Simulation summary

Compound & Space group & Case & Method & Remark & Result & expt. \\
\hline
CaAuScSe3 & P21/m & - & r2SCAN+SOC & The undoped crystal's own electrons and holes change the coefficient by 10 μV/K or more up to 10¹⁹ per cm³ at 300 K, up to 10²⁰ at 600 K and up to 10²⁰ at 900 K, and the second set's often at heavier doping and lower temperature too. Those values hang on the gap, and on giving electrons and holes the same relaxation time. r2SCAN usually makes a gap too narrow. HSE06 gives these bands a gap of 0.18 eV & smallest principal value of intrinsic σ/τ at 300 K 0.36 ×10¹⁸ per Ω m s; smallest principal value of intrinsic σ/τ at 600 K 0.69 ×10¹⁸ per Ω m s; smallest principal value of intrinsic σ/τ at 900 K 0.93 ×10¹⁸ per Ω m s & - \\
RbNd$_2$CuS$_4$ & Cmcm & - & DFT (r2SCAN) & - & square root of the per-axis mean-square displacement (MSD) of Rb at 298 K 0.128 Å; square root of the per-axis mean-square displacement (MSD) of Nd at 298 K 0.088 Å; square root of the per-axis mean-square displacement (MSD) of Cu at 298 K 0.120 Å; square root of the per-axis mean-square displacement (MSD) of S at 298 K 0.097 Å & - \\
SnS$_2$ (tin(IV) sulfide) & R$\bar{3}$m & - & r2SCAN and r2SCAN+rVV10 & - & static k value 12.6 & SnS2 (P-3m1): static permittivity = 6.2 (along c, infrared reflectivity) \\
Pr$_2$Mn$_2$O$_3$Se$_2$ & I4/mmm & - & DFT (r2SCAN) & - & Pr phonon band center 134 1/cm; Mn phonon band center 151 1/cm; O phonon band center 384 1/cm; Se phonon band center 124 1/cm & - \\
BaTiN2 & P4/nmm & - & DFT (r2SCAN) & - & static k value 31.1 & - \\
Ti$_6$O$_{11}$(OH)$_2$ (hexatitanic acid) & C2/m & at T = 300 K & DFT (r2SCAN) & - & median velocity of phonons carrying heat along the best-conducting direction 2.9 km s⁻¹; median lifetime of heat-carrying phonons along the direction of highest thermal conductivity 6.3 ps & - \\
Ga$_2$TeSe$_4$ & I4/m & at T = 300 K & r2SCAN+rVV10 & - & lattice thermal conductivity (k$_L$) 4.7 W/m-K; lattice thermal conductivity without isotope scattering 4.8 W/m-K; κ$_{ph}$ with boundary scattering for 100 nm grains 2.8 W/m-K; phonon thermal diffusivity 3.1 mm²/s; ρc_v 1.53 MJ/(m³ K); anharmonic phonon line width in % of frequency (heat-capacity-weighted average) 1.2 & - \\
Cr$_2$P$_4$O$_{13}$ (chromium(III) tetraphosphate) & P2$_1$/c & - & r2SCAN+U and HSE06 & - & ν of the strongest IR band 935 1/cm; absolute infrared intensity of the most intense band 1647 km/mol; total infrared absorption intensity 18261 km/mol; highest infrared-active longitudinal optical mode frequency 1350 1/cm & - \\
ordered In$_{0.25}$Al$_{0.75}$Sb & P$\bar{4}$3m & at T = 300 K & r2SCAN+rVV10 & - & cutoff frequency for 50% of the phonon heat transport 39 1/cm; cutoff frequency for 90% of the phonon heat transport 90 1/cm & - \\
NdHO (neodymium oxyhydride) & P4/nmm & - & DFT (r2SCAN) & - & F$_{vib}$ including zero-point energy at 50 K 89 meV/atom; F$_{vib}$ including zero-point energy at 100 K 87 meV/atom; F$_{vib}$ including zero-point energy at 200 K 78 meV/atom; F$_{vib}$ including zero-point energy at 298 K 62 meV/atom; F$_{vib}$ including zero-point energy at 600 K -17 meV/atom; F$_{vib}$ including zero-point energy at 1000 K -173 meV/atom & - \\
Mg$_2$ZnN$_2$ & C2/m & at T = 300 K & DFT (r2SCAN) & - & cubic anharmonic force as a percentage of the harmonic force at classical thermal displacements 17; % of heat-carrying phonon scattering from 4ph processes 9; coherence contribution to lattice thermal conductivity in percent 4 & - \\
Cs2NiF6 & Fm-3m & holes & r2SCAN+U+SOC & The holes are so heavy that they may hop rather than move in bands, which the calculation assumes & thermopower at 600 K for a doping level of 1e+18 cm⁻³ 876 μV/K; thermopower at 600 K for a doping level of 1e+19 cm⁻³ 678 μV/K; thermopower at 600 K for a doping level of 1e+20 cm⁻³ 480 μV/K; thermopower at 600 K for a doping level of 1e+21 cm⁻³ 285 μV/K & - \\